DFT results

formula; symmetry; method; remark; result
CoNiAl4; R-3m, rhombohedral; PET-OMat-S (machine-learned potential); -; average volume per atom 15 A^3/atom
TiTaNb2N4; P3m1, trigonal; LDA; doubtful: it includes the strain energy of another functional's geometry; enthalpy of formation -1.9 eV/atom